Q: What does r2SCAN+rVV10//rev-vdW-DF2 give for orthorhombic Hf3P2 in Pnma (remark: not checked against measurements)?
A: The formation energy per atom (from solid Hf and black phosphorus) is -1.29 eV per atom.